Simulation summary

Crystal & Symmetry & Case & Theory & Calculated band gap [eV] \\
\hline
GeTiO4 & P-3m1 & +2.25% uniaxial strain along [11-20] & PBEsol0 & 5.40 \\